DFT results

With r2SCAN, we obtain for Br6PbRbTl in No. 149 (remark: doubtful) a hole eff. mass (directional harmonic avg.) of 4.544 mₑ. With r2SCAN, we obtain for Al4GaNP4 in Imm2 a hole eff. mass (directional harmonic avg.) of 0.447 mₑ and a mixing energy relative to Ga5NP4 and Al5NP4 in the Imm2 structure of 24.25 meV per atom. Calculations on manganese hexafluorotitanate in No. 225 with HISS (remark: doubtful) yield a hole eff. mass (directional harmonic avg.) of 1.509 mₑ. Calculations on Ag2TlInS4 in I-4 with HSE06 yield a hole eff. mass (directional harmonic avg.) of 0.331 mₑ and a mixing energy relative to AgInS2 and AgTlS2 in the I-42d structure of 0.843 meV per atom. With LDA, we obtain for Ga2HgSe2 in No. 12 a hole eff. mass (directional harmonic avg.) of 0.217 mₑ. Calculations on H3Lu3SeTe2 in No. 155 with PBEsol yield a hole eff. mass (directional harmonic avg.) of 0.147 mₑ, a G_H of 64.29 GPa, a Young's modulus E in the Hill approximation of 153.7 GPa, a largest normal-mode wavenumber at the simulation cell's Brillouin-zone center of 1069 1/cm, a mixing energy relative to LuTeH and LuSeH in the P-6m2 structure of 23.96 meV per atom and a Poisson's ratio (Hill) of 0.195. With HSE06, we obtain for MgHgSi2P4 in I-4 (remark: doubtful) a hole eff. mass (directional harmonic avg.) of 0.380 mₑ. Calculations on ScCuSeS in Cm with PBEsol yield a hole eff. mass (directional harmonic avg.) of 0.324 mₑ, a G_H of 36.78 GPa, a Young's modulus E in the Hill approximation of 96.80 GPa, a largest normal-mode wavenumber at the simulation cell's Brillouin-zone center of 346.9 1/cm, a mixing energy relative to ScCuSe2 and ScCuS2 in the P3m1 structure of 0.934 meV per atom and a Poisson's ratio (Hill) of 0.316. Calculations on Cs2HfCl5I in I4mm with mTASK yield a hole eff. mass (directional harmonic avg.) of 1.260 mₑ. With rVV10, we obtain for Ba5I6S3Sr in No. 8 a hole eff. mass (directional harmonic avg.) of 0.669 mₑ and a mixing energy relative to Sr2SI2 and Ba2SI2 in the R-3m structure of 3.238 meV per atom. With PBEsol, we obtain for Ag3AuCs6I2 in No. 5 (remark: doubtful) a hole eff. mass (directional harmonic avg.) of 0.963 mₑ. Calculations on PS3Zn in No. 2 with r²SCAN+D3(BJ) (remark: doubtful) yield a hole eff. mass (directional harmonic avg.) of 1.072 mₑ. With PBEsol, we obtain for F3InTl in No. 12 a hole eff. mass (directional harmonic avg.) of 1.663 mₑ, a G_H of 8.90 GPa, a Young's modulus E in the Hill approximation of 24.10 GPa, a Poisson's ratio (Hill) of 0.354 and a longitudinal wave speed c_L in a polycrystal of 2.418 km s⁻¹. Calculations on CuInSe3SnTe in No. 1 with r2SCAN yield a hole eff. mass (directional harmonic avg.) of 0.204 mₑ and a mixing energy relative to CuInSnTe4 and CuInSnSe4 in the I-4 structure of 7.549 meV per atom. Calculations on a two-dimensional structure of GaGeSbSe in No. 156 (1L) with r²SCAN+D3(BJ) yield a hole eff. mass (directional harmonic avg.) of 0.135 mₑ. With r2SCAN, we obtain for Ba2GaIn3O8 in No. 166 (remark: doubtful) a hole eff. mass (directional harmonic avg.) of 2.521 mₑ. Calculations on a two-dimensional structure of CdPb3SSe3 in No. 44 (2-layer) with rVV10 yield a hole eff. mass (directional harmonic avg.) of 0.210 mₑ. With SCAN, we obtain for Bi2Ca5O2 in No. 123 a hole eff. mass (directional harmonic avg.) of 0.194 mₑ. Calculations on Al2As2GaIn3Sb4 in No. 1 with r2SCAN yield a hole eff. mass (directional harmonic avg.) of 0.102 mₑ, a median energy of optical excitations of 3.540 eV and a mixing energy relative to Ga2AlAsSb2 and In2AlAsSb2 in the Cm structure of 0.286 meV per atom. With MVS, we obtain for In3GaTeSe3 in Pm a hole eff. mass (directional harmonic avg.) of 0.361 mₑ. With PBEsol, we obtain for Ge2Mg2PSb3 in No. 5 a hole eff. mass (directional harmonic avg.) of 0.116 mₑ, a G_H of 19.49 GPa, a Young's modulus E in the Hill approximation of 51.49 GPa, a largest normal-mode wavenumber at the simulation cell's Brillouin-zone center of 349.0 1/cm, a Poisson's ratio (Hill) of 0.321 and a longitudinal wave speed c_L in a polycrystal of 4.144 km s⁻¹. Calculations on AlGa2P2Sb in No. 44 with MVS (remark: doubtful) yield a hole eff. mass (directional harmonic avg.) of 0.271 mₑ. Calculations on AcBiCs2Te4 in No. 10 with HSE06 yield a hole eff. mass (directional harmonic avg.) of 0.601 mₑ. With r2SCAN, we obtain for Pb2CdSeTe2 in C2/m a hole eff. mass (directional harmonic avg.) of 0.253 mₑ.